First-principles data

tetragonal B1 Co2 Ge1 Y1 in #107; r2SCAN meta-GGA; density of states within about 0.2 eV of the Fermi energy: 0.452 states/eV per atom
monoclinic Nb6 Ti2 Zr1 in #12, (110) surface, 8.3 Å thick film; DFT (PBEsol); γ_surf: 2.36 J m⁻²
monoclinic Cu1 In1 in #12, Pb-on-In substitution (next to 6 Cu and 6 In), sublattice concentration 1/15; DFT (PBEsol); density of states within about 0.4 eV of the Fermi energy: 0.270 states/eV per atom
tetragonal Al1 Nb1 Pd5 in #123, neutral Al interstitial, 28-atom supercell, elemental reference states; optB88-vdW (remark: doubtful: it includes the strain energy of another functional's geometry); formation energy E_f: 0.10 eV